Q: What does HSE06 give for Cs1 Nb2 Nd1 O7 (P4/mmm) (remark: 4f levels left out)?
A: The computed minimum direct band gap is 3.33 eV.

Q: What does HSE06 give for Fe1 Ni1 P4 (P21)?
A: The computed minimum direct band gap is 1.02 eV.

Task: estimate the rev-vdW-DF2 result for Br1 Mo1 Te4 (P-1).
Answer: computed minimum direct band gap 0.73 eV

Task: estimate the HSE06 result for K3NaMo2O8 (P-3m1).
Answer: computed minimum direct band gap 6.26 eV, density 3.11 g cm⁻³ and decomposition energy ΔEd (compound minus competing phases) 4 meV atom⁻¹

Task: estimate the r2SCAN result for KLaPdO3 (C2/m).
Answer: computed minimum direct band gap 1.18 eV

Q: What does HSE06 give for Cd2B2O5 (P-1)?
A: The computed minimum direct band gap is 4.43 eV.

Task: estimate the HSE06 result for Th2(CN2)N2 (P63/mmc).
Answer: computed minimum direct band gap 3.13 eV and computed band gap with SOC 3.08 eV

Task: estimate the HSE06 result for Ca1 H6 Si1 (F-43m).
Answer: computed minimum direct band gap 3.70 eV

Task: estimate the HSE06 result for Cu1 S3 Tl1 Zr1 (Cmcm).
Answer: computed minimum direct band gap 1.57 eV

Q: What does HSE06 give for KLi2BN2 (I4/mmm)?
A: The computed minimum direct band gap is 4.96 eV and the density is 2.18 g cm⁻³.

Q: What does HSE06 give for C2 In1 Na1 O6 (R-3)?
A: The computed minimum direct band gap is 6.35 eV, the density is 3.76 g cm⁻³ and the decomposition energy ΔEd (compound minus competing phases) is -99 meV atom⁻¹.

Task: estimate the HSE06 result for K1 Na2 S4 Ta1 (P-421c).
Answer: computed minimum direct band gap 3.35 eV